[r²SCAN] w-ZnO containing uncompensated V_O at 4.17% of the O sites, stress-free, Zn48O46 cell (remark: the same calculation in HSE06 missed its lab check): computed E_g (counting any defect levels) = 1.94 eV
[r2SCAN+rVV10] Pca2_1 Hf0.5Zr0.5O2(001) ferroelectric capacitor with W(001) electrodes under short-circuit boundary conditions, 8 cation planes thick, ordered alloy, bcc W strained to fit the film, abrupt single-domain model, polarization counted from cubic fluorite (remark: not checked against measurements): bulk ⟨Δz⟩ (mean out-of-plane polar cation–anion offset) = 0.29 Å
[HSE06 on r2SCAN geometries] 4H polytype of SiC (P6₃mc) in which antimony occupies 1.56% of the silicon sites (7.6×10²⁰ dopants per cm³), periodic array of neutral dopants, site beside 4 C (hexagonal), at the undoped r2SCAN lattice, site symmetry 3m, no spin-orbit coupling (remark: not checked against measurements; another form is close in energy, and other methods may prefer it): Fermi energy measured from the bottom of the conduction band for rigid filling of the undoped host bands with as many electrons = 0.288 eV, Fermi-level DOS of the undoped crystal in the rigid-band approximation (RBA) at the same electron density n = 5.6e+21 per eV per cm³
[optB88-vdW//rev-vdW-DF2] the reaction Rh(acac)(cod)* → Rh(acac)* + cod* on Rh(111) precovered with 2.5 CH3 per nm², 1.57 nm² cell, acac: acetylacetonate, cod: 1,5-cyclooctadiene (remark: the same calculation in rev-vdW-DF2 missed its lab check on clean surfaces' barriers; the search may have missed a lower arrangement of the layer; DFT didn't follow the whole path): transition-state energy relative to the gas-phase reactant = -1.55 eV
[DD-r2SCAN] zinc-blende InP in F-43m, Fe on In's site, net spin 5 μB at charge 0 and 4 μB at charge -1 (remark: this level is far from its measurements; such barriers missed their lab check, and real ones can be far lower): classical thermal barrier for electron capture from the 1D configuration-coordinate model, starting charge state 0 = 0.70 eV, non-radiative electron-capture barrier by Marcus theory, starting from charge state 0 = 0.69 eV, ΔE_b for hole capture, q = -1 (classical, from potential energy curves along the configuration coordinate) = 1.25 eV, Marcus barrier for valence-band hole capture by the -1 charge state = 1.15 eV
[ωB97X-D3(BJ)] gaseous SiFBr2I, name: dibromofluoroiodosilane: E_ZPE = 0.188 eV, lowest harmonic frequency = 89 1/cm, maximum harmonic wavenumber ν̃_max = 923 1/cm
[LDA] wurtzite AlN alloyed with Ca and Ti at 4.17% and 4.17% of the cation sites, respectively, stress-free, one quasi-random Al44Ca2Ti2N48 cell, single domain (remark: not checked against measurements): elastic constant C11 = 362 GPa, elastic constant C12 = 145 GPa, elastic constant C13 = 120 GPa, elastic constant C33 = 321 GPa, elastic constant C44 = 106 GPa
[HSE06] sapphire (Al2O3), cadmium-for-aluminum substitution (Cd(Al)), net spin 1 μB at charge 0 and 0 μB at charge -1 (remark: such values missed their lab check): emission bandwidth at 0 K for electron capture by a center of charge 0 = 0.59 eV
[rev-vdW-DF2//r2SCAN+rVV10] pristine TiN(100), reaction Ru(EtCp)2 → C14H17Ru* + H* (by C-H scission, on the surface's metal atoms; Ru(EtCp)2 = bis(ethylcyclopentadienyl)ruthenium) at a full inhibitor layer of bis(dimethylamino)dimethylsilane (bound by SiMe2(NMe2)2 → SiC4H12N* + C2H6N*; 1.1 per nm²), 1.78 nm² cell (remark: not checked against measurements; other bonds change too): ΔE_rxn (separated reactants → adsorbed products) = 0.77 eV
[r²SCAN] Al1 Sb1 in F-43m, No. 216, Shockley partial with its Burgers vector at 90° to the dislocation line, Burgers vector 1/6⟨112⟩, line along ⟨110⟩, glide plane (111), core structure: glide set, with the single-period reconstruction, dipole array with cores 21 Å apart (remark: not checked against measurements; the cell has little or no gap, so it may not be converged): smallest Al-Sb bond distance at the Al core = 2.63 Å, d_max(Al–Sb) at the Al core = 2.76 Å, Al-Al bond length at the Al core = 2.67 Å
[ωB97M-V/SMD//B3LYP-D4] aqueous cleavage of the Si-O bond of Si(OH)2-O in the ring Si(OH)2O(Si(OH)2O)2 (a cluster model of strained SiO2) by HF2⁻, 3 further explicit waters, etchant at 1 mol/L, associative path (remark: this method missed its lab check): ΔG‡ at 25 °C (maximum rise in G from the reactants or any prior minimum) = 48.5 kJ/mol, decadic logarithm of the Eyring–Polanyi rate per bond in s⁻¹ at 25 °C with etchant at 1 mol dm⁻³ = 4.3, decimal logarithm of the second-order Eyring rate coefficient per bond in dm³ mol⁻¹ s⁻¹ at 25 °C and infinite dilution = 7.7
[r2SCAN+rVV10] a free-standing (101) film of 8 cation layers cut from polar orthorhombic (Pca21) ZrO2, polar axis c, with 1 H2O taken up on each face and 1 × (H⁺ taken off on the positive face and H⁺ added on the negative face) per 37 Å² cell (remark: not checked against measurements): surface energy per unit area (mean of both faces, relative to the crystal and free H2O at 0 K) = 1.02 J/m^2, formation energy relative to monoclinic P21/c bulk and gas-phase H2O at 0 K = 329.1 meV per cation, parent-crystal ΔE vs. bulk monoclinic (P21/c) = 34.8 meV per cation, change in total energy per cell when the adsorbate-free film takes up H2O (negative if stabilizing) = -5.211 eV
[PBEsol] W in Im-3m, In on W's site (remark: this method missed its lab check): relaxation volume ΔV_rel = 3.3 Å³, dE_f/dε for biaxial strain in the (110) plane, tension positive = -78 meV/%, slope of defect formation energy vs. axial tensile strain, uniaxial stress in the [100] direction = -30 meV/%
[LAK + Boltzmann transport] P21/m AuAl(010) with a flat, clean surface, primitive surface cell, cell with β = 92° (remark: the same calculation in r2SCAN missed its lab check on pure metals): fraction of drift momentum lost in surface scattering, 1 - p (0 if specular) = 0.237, dρ/d(1/t) per surface in the thick-film limit, averaged over transport directions = 4.83 μΩ cm nm, (ρ_film − ρ_0)·t/2 for a thick film with two identical surfaces, j ∥ [100] = 7.13 μΩ cm nm, added resistivity times thickness per surface of a thick film (current perpendicular to [100]) = 2.51 μΩ cm nm, non-specularity 1 − p of electron scattering, unrelaxed geometry (0 if specular) = 0.234, surface-scattering contribution to the resistivity–thickness product per surface, thick-film limit, for fully diffuse scattering (p = 0) = 20.40 μΩ cm nm
[r2SCAN on r2SCAN+rVV10 geometries] Ru(0001)-(2×2) with 0.25 ML of O in hcp sites, Cl atom (bonded to Si, and to Ru of the surface) of intact adsorbed SiCl2, coverage 0.99 per nm² (remark: a bond of the surface opens): net Bader charge of the chlorine atom in the ground state = -0.65 e, Bader charge of Cl with the core hole (hole charge included) = -0.06 e, ΔN_Bader of the adsorbate (core-hole state minus ground state, overestimates charge transfer) = 0.62
[rev-vdW-DF2 on r2SCAN+rVV10 geometries] non-crystalline TiO2, reaction Ti-O + NH3 → Ti-NH2 + H-O of one molecule with one Ti-O bond, mean over 3 typical bonds (remark: barely checked against measurements; a learned potential made the glass; probably about 0.2 eV too low, to judge by coupled cluster on molecules; the search is unsure in glasses with a metal; at some sites the attacked bond doesn't fully break): TS energy (relative to the isolated molecule and bare glass) = 2.32 eV
[transition-state theory on HSE06-D3(BJ)//r2SCAN+rVV10] (0001) facet of wurtzite-type ZnO bearing 5.6 bridging hydroxyl (OH) groups per square nanometer, reaction aniline → NHPh* + H* (by N-H scission), 1.08 nm² cell, gas at 10 Pa (remark: r2SCAN+rVV10 missed its lab check on sticking probabilities; includes a rearrangement of the surface; the polar slab has an unscreened field; the product can fall back, so it assumes a further step that takes 1 s): lg(r_net / s⁻¹) per site, competing pathways excluded, T = 150 °C = -3.3, lg(r_net / s⁻¹) per site, competing pathways excluded, T = 250 °C = -2.7, lg(r_net / s⁻¹) per site, competing pathways excluded, T = 350 °C = -3.4, lg(r_net / s⁻¹) per site, competing pathways excluded, T = 450 °C = -4.9
[r²SCAN] amorphous In-Zn mixed oxide with a molar In-to-Zn ratio of 1:1, O atom (bonded to 1 In and 3 Zn; 3.56 Å from the defect) at an O vacancy (charge +2; the missing O was bonded to 1 In and 3 Zn; nearest metals Zn at 2.3 Å, Zn at 2.3 Å, Zn at 2.5 Å, In at 2.5 Å and Zn at 3.0 Å) (remark: not checked against measurements; a learned potential made the glass; without the cell's charged background, about 0.2 eV higher per unit of positive charge; with the core hole its sign may differ): initial-state O 1s core-level binding energy shift relative to the O average in the defect-free film = 0.01 eV, ΔE_B(O 1s, initial state) with respect to the same site in the defect-free cell = 0.17 eV
[transition-state theory on optB88-vdW//r2SCAN+rVV10 (no better than guessing on published processes)] bare Mo(110) vs. amorphous Si3N4, NH2 and NH densities 4.3 and 4.3 nm⁻², initial uptake of MoCl5 after the inhibitor benzaldehyde (100 Pa; a full layer wherever it stays), precursor at 10 Pa (remark: r2SCAN+rVV10 missed its lab check on sticking probabilities; first steps on ideal surfaces, not a film's selectivity; one patch of a glass that a learned potential made; the slab has a lower form; this approach missed its lab check on selectivity; uptake on Mo(110) may be too high; uptake on Si3N4 may be too high): orders of magnitude by which uptake on Mo(110) is faster than on Si3N4 at 250 °C = 0.0, orders of magnitude by which uptake on Mo(110) is faster than on Si3N4 at 400 °C = 0.0, orders of magnitude by which uptake on Mo(110) is faster than on Si3N4 at 550 °C = 0.4
[r2SCAN + Boltzmann transport with a constant mean free path] Al3 Ba3 Ga2 in P63/mmc, No. 194, r2SCAN structure (remark: this method missed its lab check): Hall carrier density at 295 K from the absolute value of the average Hall coefficient = 0.720 ×10²² cm⁻³, Hall mobility per nanometre of carrier mean free path (T = 295 K) = 2.81 cm²/(V s)
[LDA] Sc-doped t-Hf0.5Zr0.5O2 (P42/nmc) with 6.25% cation substitution, 1.56% charge-compensating and 3.12% uncompensated O vacancies per O site, stress-free, one quasi-random Hf15Zr15Sc2O61 cell (remark: the same calculation in r2SCAN+rVV10 missed its lab check): direction-averaged clamped-strain static permittivity = 43.6, lowest principal static dielectric constant at constant strain = 21.0, ε_2^S (static, ε_1^S ≤ ε_2^S ≤ ε_3^S, principal values) = 48.4, greatest principal value of the static relative permittivity tensor at zero strain change = 61.3
[r2SCAN with semicore states] amorphous In-Ga-Zn-O (In:Ga:Zn = 2:1:1), O atom (bonded to 1 In, 1 Ga and 1 Zn at 1.78 to 2.06 Å), defect-free, quenched sample 5 (remark: such values missed their lab check; a learned potential made the glass): oxygen-17 quadrupolar coupling C_Q = 5.55 MHz
[HSE06] Ti adatom defect in free-standing monolayer GaSe (remark: the same atoms are lower as another defect; not checked against measurements): formation energy of the neutral defect relative to hcp Ti = 2.11 eV
[rev-vdW-DF2//r2SCAN+rVV10] Br-adsorbed NiSi(010) (7.1 atoms/nm² on the bare surface, Pnma setting with b shortest), 1.13 nm² cell (remark: a rebuilt layer, which a real surface needn't reach; the starting surface has a lower form): work function (WF) = 5.17 eV, Δφ vs. the unmodified surface = 0.30 eV
[PBEsol ΔSCF on HSE06 geometries] SiO2 on Si(001) (model 2), O atom (bonded to 2 Si at 1.65 to 1.75 Å with an angle of 142°; 2.5 Å from the defect's centre; 2.1 Å into the Si from the interface) at a regular Si-Si bond with added H (charge -1; 1.6 Å into the Si from the interface) in a stack (remark: atoms' shifts narrowly missed their lab check; one small model of the interface; includes this model's interface dipole): oxygen 1s binding energy minus its average over the interior of the amorphous SiO2 lacking the defect = -2.51 eV, O 1s ΔBE (initial-state part, ref. mean BE inside a-SiO2 without the defect) = -0.67 eV, O 1s CLS, screening part (ref. mean line inside defect-free a-SiO2) = -1.84 eV
[PBEsol at r2SCAN's lattice] alpha-quartz SiO2 in P3221, interstitial H, charge -1, C1 symmetry, local vibrational mode: the highest of 3, mainly a stretch of Si-H: harmonic vibrational frequency = 1978 1/cm
[RPBE + defect scattering theory] Al in Fm-3m, No. 225, substitutional bromine (Br(Al)): residual resistivity per atomic percent in the dilute limit = 4.03 μΩ cm per at.%
[LDA on rescaled PBEsol geometries] Ir in Fm-3m, No. 225, open [11-2] step on the (111) surface, unreconstructed, one layer high, from the vicinal (132) surface with terraces 5.4 Å wide (remark: the same calculation in r2SCAN+rVV10 missed its lab check): step formation energy E_step per unit cell along the step = 1527 meV, ledge energy per unit length = 325.9 meV/Å
[PBE0-D3(BJ)//ωB97X-D3(BJ)] the gas-phase dissociative ionization e⁻ + TaCl5(SMe2) → TaCl5 + Me2S⁺ + 2 e⁻ (remark: not checked against measurements): 0 K thermochemical threshold energy = 9.42 eV
[r²SCAN] beta-Ga2O3 in C2/m, N on O's site next to a vacancy of Ga, charge +4, at a 4-fold site of Ga and a 4-fold site of O, C1 but nearly Cs symmetry, local vibrational mode: the highest of 3, mainly a stretch of O-N: fractional contribution of the defect's nitrogen atom to the kinetic energy of the mode = 0.70, squared amplitude of the normalised mass-weighted eigenvector on one O atom at a distance of 1.24 Å from the defect N = 0.23, fractional contribution to the mode's kinetic energy from the larger contributor of 2 oxygen atoms 1.26 Å from the defect's nitrogen = 0.03, fractional contribution to the mode's kinetic energy from the smaller contributor of 2 oxygen atoms 1.26 Å from the defect's nitrogen = 0.03
[PBEsol (partly with r2SCAN force constants) + T-matrix and Boltzmann transport] monoclinic HfO2 in P21/c, F on O's site, threefold O site, charge +1, no free-carrier scattering, 1e20 defects/cm³, axes a < b < c (remark: the same calculation in r2SCAN missed its lab check on dopants that give free carriers; the defect's scattering is probably a little low; the host's anharmonic force constants fit less well than usual): lattice contribution to the thermal conductivity parallel to a at 300 K = 12.6 W m⁻¹ K⁻¹, lattice thermal conductivity along the b axis at 300 K = 14.5 W m⁻¹ K⁻¹, lattice contribution to the thermal conductivity normal to both the a and b axes at 300 K = 10.9 W m⁻¹ K⁻¹
[ωB97M-V//ωB97X-D3(BJ)] the gas-phase silylation Zn(C2H5)2 + Si2H6 → Zn(C2H5)(SiH3) + SiH3CH2CH3: Eckart tunneling correction factor for the highest transition state at 100 °C = 1, Eckart tunneling correction factor for the highest transition state at 200 °C = 1, Eckart tunneling correction factor for the highest transition state at 300 °C = 1, Eckart tunneling correction factor for the highest transition state at 400 °C = 1